DFT results

compound	space group	method	result
In₂Hf₃Se₆	C2/m	r2SCAN+rVV10	⟨V_Bader⟩(In) 28.3 Å³; ⟨V_Bader⟩(Hf) 13.7 Å³; ⟨V_Bader⟩(Se) 30.5 Å³
MgMo₂O₂(PO₄)₂	P1̄	r2SCAN+U	⟨V_Bader⟩(Mg) 4.6 Å³; ⟨V_Bader⟩(Mo) 11.2 Å³; ⟨V_Bader⟩(P) 2.8 Å³; ⟨V_Bader⟩(O) 14.7 Å³
MgTaRhIr	I4̄m2	DFT-r2SCAN	⟨V_Bader⟩(Mg) 4.8 Å³; ⟨V_Bader⟩(Ta) 13.3 Å³; ⟨V_Bader⟩(Rh) 19.6 Å³; ⟨V_Bader⟩(Ir) 23.4 Å³
TlBiF₄	P2₁/m	DFT-r2SCAN	⟨V_Bader⟩(Tl) 28.5 Å³; ⟨V_Bader⟩(Bi) 15.7 Å³; ⟨V_Bader⟩(F) 13.5 Å³